Simulation summary

We ran r2SCAN on P incorporated on the As sublattice in tetragonal Na₂RaAs₂ (I4/mmm, No. 139) (on 1 of 18 sublattice sites) and found that its unit-cell edge length a is 4.792 Å, its cell length c is 12.18 Å, its ⟨d_NN⟩ at the dopant site is 2.430 Å and its ΔV/V (per-atom volumes) is -0.454 %.
When Ag incorporated on the Pd sublattice in trigonal Rh₂Pd (P3̄m1, No. 164) (on 1 of 9 sublattice sites) is calculated with r2SCAN, the unit-cell edge length a is 2.714 Å, the cell length c is 6.671 Å, the ⟨d_NN⟩ (dopant site, 12-fold coordination) is 2.745 Å and the ΔV/V (per-atom volumes) is 0.527 %.
When Fr5Br2I3 (C2/m) is calculated with HSE06, the unit-cell edge length a is 18.20 Å, the lattice constant b is 5.504 Å, the cell length c is 13.44 Å, the D_calc is 4.691 g/cm3, the nearest-neighbor distance averaged over all atoms is 3.831 Å and the β (conventional cell) is 119.4 deg.
When tetragonal Ba₂Pt₃PdGe₄ (P4̄m2, No. 115) is calculated with r2SCAN, the unit-cell edge length a is 4.530 Å and the cell length c is 10.18 Å.
When tetragonal BaGaAl (P4/nmm, No. 129) is calculated with r2SCAN (remark: doubtful: the k-mesh, or the interpolation on it, may be too coarse), the unit-cell edge length a is 4.479 Å and the cell length c is 8.365 Å.
We ran r2SCAN on Mn incorporated on the Co sublattice in tetragonal Mo₂IrCo (P4/mmm, No. 123) (on 1 of 8 sublattice sites) and found that its unit-cell edge length a is 2.704 Å, its cell length c is 7.534 Å, its ⟨d_NN⟩ (dopant site, 12-fold coordination) is 2.648 Å and its ΔV/V (per-atom volumes) is 0.119 %.
When monoclinic Pt₃SeS₅ (Cm, No. 8) is calculated with HSE06+D3, the unit-cell edge length a is 18.50 Å, the lattice constant b is 3.559 Å, the cell length c is 5.189 Å, the D_calc is 8.014 g/cm3, the nearest-neighbor distance averaged over all atoms is 2.380 Å and the β (conventional cell) is 90.07 deg.
We ran r2SCAN on monoclinic AlB₂N₃ (Pm, No. 6) and found that its unit-cell edge length a is 4.816 Å, its lattice constant b is 2.730 Å and its cell length c is 6.693 Å.
We ran r2SCAN on Rh substituting for Pb in rock-salt PbTe (Fm-3m) (1 in 16) and found that its unit-cell edge length a is 6.489 Å, its ⟨d_NN⟩ (dopant site, 6-fold coordination) is 2.831 Å and its ΔV/V (per-atom volumes) is -2.157 %.
We ran r2SCAN on Zn incorporated on the Ag sublattice (site 1 of 2) in tetragonal BeAg₂SiTe₄ (I4̄, No. 82) (on 1 of 16 sublattice sites) and found that its unit-cell edge length a is 6.249 Å, its cell length c is 11.52 Å, its ⟨d_NN⟩ (dopant site, 4-fold coordination) is 2.687 Å and its ΔV/V (per-atom volumes) is 0.144 %.
When monoclinic Cs₃IrF₆ (C2/m, No. 12) is calculated with HSE06, the unit-cell edge length a is 11.54 Å, the lattice constant b is 6.612 Å, the cell length c is 6.962 Å, the D_calc is 5.308 g/cm3, the nearest-neighbor distance averaged over all atoms is 2.304 Å and the β (conventional cell) is 123.8 deg.
We ran r2SCAN on Zn incorporated on the Ag sublattice in hexagonal Au₃Ag₂Bi₃ (P6₃/mcm, No. 193) (on 1 of 8 sublattice sites) and found that its unit-cell edge length a is 8.544 Å, its cell length c is 5.724 Å, its ⟨d_NN⟩ (dopant site, 8-fold coordination) is 2.827 Å and its ΔV/V (per-atom volumes) is -0.420 %.
When Au substituting for Hg in HgGa2S2Se2 (C2) (1 in 5) is calculated with r2SCAN, the unit-cell edge length a is 7.995 Å, the lattice constant b is 10.41 Å, the cell length c is 5.656 Å, the ⟨d_NN⟩ (dopant site, 4-fold coordination) is 2.534 Å and the ΔV/V (per-atom volumes) is -0.534 %.
When P incorporated on the Se sublattice in monoclinic Zr₂S₃Se (C2/m, No. 12) (on 1 of 6 sublattice sites) is calculated with r2SCAN+D3(BJ), the unit-cell edge length a is 16.22 Å, the lattice constant b is 3.694 Å, the cell length c is 12.25 Å, the ⟨d_NN⟩ (dopant site, 3-fold coordination) is 2.565 Å and the ΔV/V (per-atom volumes) is -1.028 %.
We ran r2SCAN on trigonal RuIrPd (P3m1, No. 156) and found that its unit-cell edge length a is 2.715 Å and its cell length c is 13.33 Å.
When a sheet of ZrBrCl is calculated with HSE06, the unit-cell edge length a is 3.462 Å and the thickness excluding van der Waals radii is 3.517 Å.